BaAl2Si2O8 (P-3) | HSE | theoretical minimum direct band gap 6.89 eV
La$_4$PoTe$_5$ (Pmc2$_1$, orthorhombic) | HSE | theoretical minimum direct band gap 0.54 eV
TlTcO4 (I41/a) | HSE | theoretical minimum direct band gap 2.92 eV | theoretical band gap with SOC 2.79 eV
RbGa$_2$Al$_5$O$_2$N$_6$ (I$\bar{4}$m2, tetragonal) | HSE | theoretical minimum direct band gap 4.62 eV
Ba2CaH6 (P-6m2) | r2SCAN+rVV10 | theoretical minimum direct band gap 3.31 eV
Na$_2$LiAl$_2$(PO$_4$)$_3$ (I4$_1$/acd, tetragonal) | HSE | theoretical minimum direct band gap 7.75 eV
Rb4TiO4 (C2/c) | HSE | theoretical minimum direct band gap 4.27 eV | theoretical band gap with SOC 4.21 eV | D$_{calc}$ 3.80 g cm⁻³ | energy above the lowest-energy combination of other phases -47 meV per atom
KCaSbO$_4$ (Pbcn, orthorhombic) | r²SCAN | theoretical minimum direct band gap 3.51 eV